Simulation summary

HSE06 run on Mg3NiO4 (Pm-3m) finished: net magnetic moment μ = 0.0 μB per atom